DFT results

In2Zr5C3 in R-3m / PET-OMAD-S (machine-learned potential) / bulk modulus K: 122 GPa
ordered In0.75Al0.25As0.5Sb0.5 in Pmm2 / N12 / bulk modulus K: 50 GPa
ordered Mg0.5Cd0.5Se in I-42d / SOGGA / bulk modulus K: 51 GPa
YZn4Ga2 in Cmmm, at 5 GPa / HSE06 / bulk modulus K: 98 GPa
Ga2In3BP6 in P3m1 / PET-OMAD-S (machine-learned potential) / bulk modulus K: 74 GPa
Sn4AgAuCuCo in Cm / PET-OMat-S (machine-learned potential) / bulk modulus K: 76 GPa
LiO2I in Cmcm / MACE-MPA-0+D3(BJ) (machine-learned potential) / bulk modulus K: 35 GPa
ZrPt8 in I4/mmm / EAM (force field) / bulk modulus K: 205 GPa